DFT results

NbRhGe (F-43m, no. 216) (+0.5% uniaxial deformation along [110]) was studied in r²SCAN, where its computed Eg (direct) equals 1.267 eV. Experimentally, unstrained MgTiO3 (geikielite, R-3) has a band gap of 3.7 eV. geikielite (MgTiO3) (-4.5% uniaxial deformation along [0001]) was studied in GGA-PBEsol, where its computed Eg (direct) equals 3.621 eV. ordered Cd0.5Mg0.5S (Pmn21, no. 31) (+2.4% uniaxial deformation along [001]) was studied in HSE, where its computed Eg (direct) equals 2.980 eV. Within HSE, Ca3Sn2Cu2As4 (P-3m1, no. 164) (remark: doubtful) is found to have a computed Eg (direct) of 0.439 eV. Within SOGGA, ordered Mg0.5Zn0.5Se (P-4m2, no. 115) (at 6 gigapascals) is found to have a computed Eg (direct) of 2.093 eV. CuAgAl2C2O2Cl8 (P1, no. 1) (+1.5% uniaxial deformation along [010]) was studied in HSE06+D3(BJ), where its computed Eg (direct) equals 5.464 eV. KZrSbO5 (C2/c, no. 15) (lattice fixed to that of KZrPO5) was studied in r²SCAN, where its computed Eg (direct) equals 2.670 eV. Fr2MgZnI6 (P-3m1, no. 164) was studied in r2SCAN+SOC, where its computed Eg (direct) equals 2.488 eV.